First-principles data

| crystal | symmetry | theory | remark | highest optical phonon frequency at Γ [cm-1] |
|---|---|---|---|---|
| Er2BiN2 | I4/mmm | SevenNet-l3i5 (machine-learned potential) | without LO-TO splitting | 496 |